Within r2SCAN, Mn2Fe2Se5 in I-4 is found to have a largest local moment of 3.81 μB and a μ_0M_s of 0.00 T.